Simulation summary

At the CCSD(T)//ωB97X-D3(BJ) level, gaseous Ir(NH3) (name: ammineiridium) (remark: not checked against measurements) shows a vertical IE of 6.95 eV, an adiabatic ionization potential of 6.96 eV, an adiabatic electron affinity for forming the anion as weakly bound fragments of 0.88 eV and an anion vertical detachment energy (anion consists of loosely bound fragments) of 1.90 eV.
According to r²SCAN-D4//ωB97X-D3(BJ), gaseous SiF3(acac) (name: (acetylacetonato)trifluorosilane) (remark: not checked against measurements) has a vertical IE of 9.79 eV, an ionization energy (adiabatic, cation rearranged) of 9.14 eV, an EA_vert of 0.80 eV, an adiabatic electron affinity (EA_a) of 1.28 eV and a VDE of the anion of 1.62 eV.
According to r²SCAN-D4//ωB97X-D3(BJ), gaseous ScF3 (name: scandium trifluoride) (remark: not checked against measurements) has a vertical IE of 13.09 eV, an EA_vert of 0.88 eV, an adiabatic electron affinity (EA_a) of 1.06 eV and a VDE of the anion of 1.29 eV.
According to CCSD(T)//ωB97X-D3(BJ), gaseous GeO(OH)2 (name: dihydroxooxogermanium) (remark: not checked against measurements) has a vertical IE of 10.79 eV, an adiabatic ionization potential of 10.37 eV, an EA_vert of 0.37 eV, an adiabatic electron affinity (EA_a) of 1.37 eV and a VDE of the anion of 2.64 eV.
According to r²SCAN-D4//ωB97X-D3(BJ), gaseous IrCl(PF3) (name: chloro(trifluorophosphine)iridium) (remark: not checked against measurements; not a one-electron transition, so may not be a spectrum's first strong band) has a vertical IE of 9.57 eV.
At the PBE0-D3(BJ)//ωB97X-D3(BJ) level, gaseous NiH2 (name: nickel dihydride) (remark: not checked against measurements; a ground state's spin is unsure) shows a vertical IE of 9.80 eV, an ionization energy (adiabatic, cation rearranged) of 7.37 eV, an EA_vert of 1.19 eV and an adiabatic electron affinity (EA_a) of 1.70 eV.
At the ωB97M-V//ωB97X-D3(BJ) level, gaseous IrF3(NH2) (name: amidotrifluoroiridium) (remark: not checked against measurements; spin-contaminated) shows a vertical IE of 10.48 eV.
According to r²SCAN-D4//ωB97X-D3(BJ), gaseous ZrCpF2 (name: (cyclopentadienyl)difluorozirconium) (remark: not checked against measurements) has a vertical IE of 6.87 eV, an adiabatic ionization potential of 6.79 eV, an EA_vert of 0.26 eV, an adiabatic electron affinity (EA_a) of 0.37 eV and a VDE of the anion of 0.41 eV.
At the B2GP-PLYP-D3(BJ)//ωB97X-D3(BJ) level, gaseous CFBr2I (name: dibromofluoroiodomethane) shows a vertical IE of 9.78 eV and an adiabatic ionization potential of 9.62 eV.
According to PBE0-D3(BJ)//ωB97X-D3(BJ), gaseous InH(OH)2 (name: hydridodihydroxoindium) (remark: not checked against measurements) has a vertical IE of 10.49 eV, an ionization energy (adiabatic, cation rearranged) of 7.31 eV, an adiabatic electron affinity (EA_a) of 0.86 eV and a VDE of the anion of 1.81 eV.
At the r²SCAN-D4//ωB97X-D3(BJ) level, gaseous AlHI2 (name: hydridodiiodoaluminium) (remark: this method's mean absolute error is over its lab check's limit) shows a vertical IE of 9.31 eV.
At the PBE0-D3(BJ)//ωB97X-D3(BJ) level, gaseous SiF3(NHtBu) (name: (tert-butylamino)trifluorosilane) (remark: not checked against measurements) shows a vertical IE of 9.65 eV and an adiabatic ionization potential of 9.05 eV.
At the PBE0-D3(BJ)//ωB97X-D3(BJ) level, gaseous SiF2I (name: difluoroiodosilyl radical) (remark: not checked against measurements) shows a vertical IE of 9.34 eV, an EA_vert of 1.86 eV, an adiabatic electron affinity (EA_a) of 2.76 eV and a VDE of the anion of 3.40 eV.
At the B2GP-PLYP-D3(BJ)//ωB97X-D3(BJ) level, gaseous Ru(CO)2(PMe3) (name: dicarbonyl(trimethylphosphine)ruthenium) (remark: not checked against measurements) shows a vertical IE of 6.79 eV, an adiabatic ionization potential of 6.67 eV, an EA_vert of 0.89 eV, an adiabatic electron affinity (EA_a) of 1.22 eV and a VDE of the anion of 1.47 eV.
According to PBE0-D3(BJ)//ωB97X-D3(BJ), gaseous YCl2(OMe) (name: dichloro(methoxo)yttrium) (remark: not checked against measurements) has a vertical IE of 10.13 eV, an adiabatic ionization potential of 9.58 eV, an EA_vert of 1.00 eV, an adiabatic electron affinity (EA_a) of 1.12 eV and a VDE of the anion of 1.32 eV.
According to ωB97M-V//ωB97X-D3(BJ), gaseous AlH2(iPr) (name: dihydrido(isopropyl)aluminium) has a vertical IE of 9.37 eV and an adiabatic ionization potential of 8.38 eV.
At the CCSD(T)//ωB97X-D3(BJ) level, gaseous RuF4 (name: ruthenium tetrafluoride) (remark: not checked against measurements; a large triples correction) shows a vertical IE of 12.56 eV.
According to r²SCAN-D4//ωB97X-D3(BJ), gaseous FSO3H (name: fluorosulfonic acid) (remark: this method's mean absolute error is over its lab check's limit) has a vertical IE of 12.45 eV.
According to PBE0-D3(BJ)//ωB97X-D3(BJ), gaseous HOCH2CH2OH (name: ethylene glycol) has a vertical IE of 10.27 eV and an adiabatic ionization potential of 9.36 eV.
At the PBE0-D3(BJ)//ωB97X-D3(BJ) level, gaseous AsO2Cl (name: chlorodioxoarsenic) (remark: not checked against measurements) shows a vertical IE of 11.89 eV, an adiabatic ionization potential of 11.43 eV, an EA_vert of 1.42 eV, an adiabatic electron affinity (EA_a) of 3.05 eV and a VDE of the anion of 4.09 eV.
According to PBE0-D3(BJ)//ωB97X-D3(BJ), gaseous CF3NO (name: trifluoronitrosomethane) has a vertical IE of 10.85 eV and an adiabatic ionization potential of 9.74 eV.
At the CCSD(T)//ωB97X-D3(BJ) level, gaseous OsMe3 (name: trimethylosmium) (remark: not checked against measurements) shows a vertical IE of 7.28 eV, an adiabatic ionization potential of 7.18 eV, an EA_vert of 0.90 eV, an adiabatic electron affinity (EA_a) of 0.98 eV and a VDE of the anion of 0.95 eV.
At the ωB97M-V//ωB97X-D3(BJ) level, gaseous BH2(NEt2) (name: (diethylamino)borane) shows a vertical IE of 9.34 eV.
According to PBE0-D3(BJ)//ωB97X-D3(BJ), gaseous PCl2(NHMe) (name: dichloro(methylamino)phosphine) (remark: not checked against measurements) has a vertical IE of 9.69 eV, an adiabatic ionization potential of 8.65 eV, an adiabatic electron affinity for forming the anion as weakly bound fragments of 1.05 eV and an anion vertical detachment energy (anion consists of loosely bound fragments) of 3.57 eV.